First-principles data

Ti2NbTa2C5 [R-3m], neutral Ta vacancy, 40-atom cell
functional: mBEEF
DOS near EF (about ±0.4 eV): 0.255 states/eV per atom

Ti5Ge3 [P63/mcm], Ni substituting for Ge, 1 in 12
functional: HSE06
DOS near EF (about ±0.4 eV): 0.460 states/eV per atom

Zn3Ca5 [Fmmm], Mg_Zn defect (site 2 of 3), substituted fraction x = 1/12
functional: r²SCAN
DOS near EF (about ±0.4 eV): 0.812 states/eV per atom

Sn3AlZr5 [P63/mcm], Pb_Al defect, substituted fraction x = 1/4
functional: SG4
DOS near EF (about ±0.4 eV): 0.639 states/eV per atom

InPtF6 [P-1], neutral V_F defect (site 1 of 3), 32-site supercell
functional: r2SCAN+D3(BJ)
remark: doubtful: the average over energy may be far from the value at the Fermi level itself, and can even change the other way
DOS near EF (about ±0.4 eV): 0.245 states/eV per atom

PtSTe [C2/m], neutral O interstitial, 36-atom cell
functional: BEEF-vdW
DOS near EF (about ±0.4 eV): 0.251 states/eV per atom

Ru2MgBaO8 [I-4]
functional: PBEsol
DOS near EF (about ±0.4 eV): 0.509 states/eV per atom
near-EF spin polarization: 5.78 %
largest atomic spin magnetic moment: 0.919 μ_B

Pd12Zr3Mg [P4/mmm], neutral Mg_Pd defect (site 3 of 5), 32-site supercell
functional: optB86b-vdW
DOS near EF (about ±0.4 eV): 0.198 states/eV per atom

L12 Ni3Pt [Pm-3m], Pd_Ni defect, substituted fraction x = 1/24
functional: r²SCAN
DOS near EF (about ±0.4 eV): 1.132 states/eV per atom
near-EF spin polarization: -71.35 %
cell spin magnetic moment: 22.9 μ_B
largest atomic spin magnetic moment: 0.921 μ_B

CoTi [Pm-3m], Ni_Co defect, substituted fraction x = 1/16
functional: r²SCAN
remark: doubtful
DOS near EF (about ±0.4 eV): 0.664 states/eV per atom
near-EF spin polarization: 50.14 %
cell spin magnetic moment: 11.88 μ_B
largest atomic spin magnetic moment: 1.403 μ_B

Ni3AgCu2O6 [C2/m]
functional: EV93
DOS near EF (about ±0.4 eV): 0.410 states/eV per atom
near-EF spin polarization: 87.90 %
largest atomic spin magnetic moment: 0.927 μ_B

Al3NiRh2Zr2Hf [Cm], neutral V_Rh defect, 27-site supercell
functional: HSE06
DOS near EF (about ±0.4 eV): 0.453 states/eV per atom